DFT results

r2SCAN-D4//ωB97X-D3(BJ) run on the gas-phase dissociation SiCl2Br → SiCl2 + Br (remark: not checked against measurements) finished: bond dissociation energy at 0 K = 2.48 eV
r2SCAN + Landauer transport run on C54 TiSi2(001) / 4 atomic planes of bcc Ta(110) / C54 TiSi2(001) junction, in bottom-up order, commensurate supercell of 4:10:4 surface cells, at most 1.2% strain, close-packed directions of adjacent crystals misoriented by 4° then 4°, a shortest and c longest (remark: this method missed its lab check on sharp joins of pure metals; an idealized interface) finished: resistance-area product = 2.82 fΩ m², mean electron reflection probability = 60.2 %, Landauer G/A = 0.2136 ×10¹⁵ S/m²
RPBE ΔSCF on r2SCAN+rVV10 geometries run on bare Mo(110), Ru atom (bonded to 7 C, and to 3 Mo of the surface) of intact adsorbed (benzene)(1,3-cyclohexadiene)ruthenium, coverage 0.89 per nm² (remark: its lab check passed, but had no case like this; partly dissociated, with a bond stretched by over 18%; its calibration, in a metal, may not carry over; less sure for a transition metal in a compound) finished: Fermi-referenced Ru 3d5/2 XPS binding energy calibrated to a single measured peak = 280.29 eV
r2SCAN-D4//ωB97X-D3(BJ) run on the gas-phase dissociation InHFCl → InHF + Cl (remark: not checked against measurements) finished: bond dissociation energy at 0 K = 3.84 eV
PBEsol ΔSCF on r2SCAN+rVV10 geometries run on clean Ir(111), C atom (bonded to H and 2 C, and to Ir of the surface; C-C 1.44 to 1.45 Å, C-surface Ir 2.34 Å) of intact adsorbed CoCp2, surface coverage 0.98 nm⁻² (remark: not checked against measurements; partly dissociated, with a bond stretched by over 18%) finished: XPS chemical shift of C 1s vs. C bonded to 4 H in CH4(g) (adsorbate-free surface work function added) = -0.84 eV
r2SCAN+rVV10 on rev-vdW-DF2 geometries run on bare (-111)-oriented monoclinic ZrO2 surface, ordered monolayer of the carboxylic acid C19H38O2 (R-COOH → RCOO* + H*, R = octadecyl, H* on a surface anion), surface density 2.25 molecules per nm², 1 in each cell (remark: this kind of calculation missed its lab check; such changes were mostly too negative) finished: work function shift relative to the uncoated surface, from the vacuum potential step in the absence of band bending = -1.21 eV
transition-state theory on r2SCAN+rVV10 (no better than guessing on published processes) run on bare Cu(111) surface relative to amorphous SiO2 with 4.1 OH nm⁻², initial uptake of triethylaluminium with no inhibitor, precursor partial pressure 10 Pa (remark: this method missed its lab check on sticking probabilities; first steps on ideal surfaces, not a film's selectivity; one patch of a glass that a learned potential made; the slab has a lower form; this approach missed its lab check on selectivity; uptake on Cu(111) may be too high) finished: log10(R_Cu(111)/R_SiO2) for uptake at 150 °C = 0.0, log10(R_Cu(111)/R_SiO2) for uptake at 250 °C = -0.1, log10(R_Cu(111)/R_SiO2) for uptake at 350 °C = -0.5
PBE0-D3(BJ)//ωB97X-D3(BJ) run on reaction Ir(OH)(g) + e⁻ → Ir⁺(g) + OH(g) + 2e⁻ (remark: not checked against measurements; a ground state's spin is unsure) finished: thermochemical threshold at 0 K = 12.08 eV